Task: estimate the r²SCAN result for interstitial H at the Σ5 (210)[001] symmetric tilt grain boundary in diamond-cubic Si (most stable interstitial site, charge +1, one solute atom per 0.99 nm²) (remark: not checked against measurements; no finite-size charge correction).
Answer: segregation energy from an interstitial site in bulk Si (negative if bound) -0.38 eV